| crystal | symmetry | method | result |
|---|---|---|---|
| Li2CdGeO4 | Pmn21 | MACE-MPA-0 (machine-learned potential) | VRH shear modulus G 36.82 GPa; aggregate Young's modulus Y (VRH) 95.68 GPa |
| Ag6Al5InO12 | P-31m | MACE-MPA-0 (machine-learned potential) | VRH shear modulus G 64.79 GPa; aggregate Young's modulus Y (VRH) 170.1 GPa; max. Γ phonon freq. (computed cell) 662.8 cm-1; alloy formation enthalpy from the P63/mmc parent compounds AgInO2 and AgAlO2 20.71 meV/atom; Voigt-Reuss-Hill Poisson ratio ν_VRH 0.313; polycrystalline longitudinal sound velocity 6.178 km/s |
| MoW2C3 | No. 155 | PET-MAD-S 1.6 (machine-learned potential) | VRH shear modulus G 210.6 GPa; aggregate Young's modulus Y (VRH) 514.2 GPa; max. Γ phonon freq. (computed cell) 585.5 cm-1; alloy formation enthalpy from the P-6m2 parent compounds WC and MoC 6.862 meV/atom; Voigt-Reuss-Hill Poisson ratio ν_VRH 0.221; polycrystalline longitudinal sound velocity 6.673 km/s |
| CdZn3S3Se | R3m | GGA-PBEsol | VRH shear modulus G 26.96 GPa; aggregate Young's modulus Y (VRH) 71.71 GPa; elastic stiffness coefficient c11 114.4 GPa; elastic stiffness coefficient c12 53.90 GPa |
| In2PSb | P3m1 | PET-OMat-S+D3(BJ) (machine-learned potential) | VRH shear modulus G 18.86 GPa; aggregate Young's modulus Y (VRH) 50.19 GPa; elastic stiffness coefficient c11 75.68 GPa; elastic stiffness coefficient c12 39.53 GPa; elastic stiffness coefficient c13 28.84 GPa; elastic stiffness coefficient c33 100.1 GPa |
| RuRhAl2 | No. 123 | SevenNet-0 (machine-learned potential) | VRH shear modulus G 57.50 GPa; aggregate Young's modulus Y (VRH) 156.6 GPa; elastic stiffness coefficient c11 253.9 GPa; elastic stiffness coefficient c12 158.4 GPa; elastic stiffness coefficient c13 154.1 GPa; elastic stiffness coefficient c33 258.1 GPa |
| zincblende GeC | No. 216 | r²SCAN | VRH shear modulus G 159.1 GPa; aggregate Young's modulus Y (VRH) 375.4 GPa; elastic stiffness coefficient c11 344.5 GPa; elastic stiffness coefficient c12 120.8 GPa; elastic stiffness coefficient c44 201.6 GPa; Voigt-Reuss-Hill Poisson ratio ν_VRH 0.180 |
| Sb2STe2 | No. 160 | MACE-MPA-0+D3(BJ) (machine-learned potential) | VRH shear modulus G 19.16 GPa; aggregate Young's modulus Y (VRH) 50.62 GPa; elastic stiffness coefficient c11 75.56 GPa; elastic stiffness coefficient c12 32.16 GPa; elastic stiffness coefficient c13 37.19 GPa; elastic stiffness coefficient c33 61.30 GPa |